Computed values

## amorphous InGaZnO₄ (a-InGaZnO₄), O atom (bonded to 2 In, 1 Ga and 1 Zn at 1.85 to 2.49 Å), melt-quench model no. 1, without defects
r²SCAN with semicore states results
remark: such values missed their lab check; a learned potential made the glass
quadrupole coupling C_Q of ¹⁷O: 3.33 MHz